Computed values

r²SCAN predicts that the (010) Rb2AgCl7 surface (space group C2/m) (10.3 Å slab) has a valence band maximum below the vacuum level of 7.17 eV. r²SCAN+D3(BJ)-ATM predicts that the (100) beta-LaS2 surface (12.1 Å slab) has a valence band maximum below the vacuum level of 4.28 eV. PBEsol+D3(BJ) gives a (100)-oriented film of K2CdGeSe4 (approximately 8 Å thick, indexed in the unit cell of the ordered structure) a valence band maximum below the vacuum level of 5.34 eV. GGA-PBEsol predicts that the (001) CuBiO3 surface (space group P2_1/c) (4.2 Å slab) has a valence band maximum below the vacuum level of 5.32 eV. HSE gives the (110) CsBeCl3 surface (space group C2/m) (7.0 Å slab) a valence band maximum below the vacuum level of 7.35 eV. TASK predicts that a sheet of ZrSn2S5Se (space group Cm) (1 layer) has a valence band maximum below the vacuum level of 6.58 eV. HISS+SOC gives the (100) SnSi3 surface (space group Pmmn) (6.0 Å layer with hydrogen surface passivation) a valence band maximum below the vacuum level of 5.42 eV. GGA-PBEsol gives the (001) surface of KAlS2 (space group C2/c) (7.6 Å film) a valence band maximum below the vacuum level of 5.58 eV.